First-principles data

1. Zr2MoMnGe2 (110) surface [P-4m2]: r2SCAN γ_surf 1.83 J/m2
2. Fe2Co4ZnAl (100) surface [P4/mmm]: r2SCAN γ_surf 2.31 J/m2
3. BaSrI4 (011) surface [P2_12_12_1]: r2SCAN+rVV10 γ_surf 0.32 J/m2
4. Sr2Pb2TeSe3 (100) surface [I4/mmm]: r2SCAN+rVV10 γ_surf 0.40 J/m2